{"compound": "Ti₂Ta₂NbC₅", "space_group": "R3m, No. 160", "method": "r²SCAN", "wavelength (dip in reflectance) [nm]": 550, "reflectance (dip in reflectance) [%]": 35}
{"compound": "Y₂SnSi", "space_group": "Amm2, No. 38", "method": "r²SCAN", "wavelength (dip in reflectance) [nm]": 670, "reflectance (dip in reflectance) [%]": 39}
{"compound": "Sc₈AsSe₄S₃", "space_group": "R3̄m, No. 166", "method": "r²SCAN", "wavelength (dip in reflectance) [nm]": 480, "reflectance (dip in reflectance) [%]": 14}
{"compound": "Ca₂Co₂SiC", "space_group": "Immm, No. 71", "method": "r²SCAN", "wavelength (dip in reflectance) [nm]": 570, "reflectance (dip in reflectance) [%]": 42}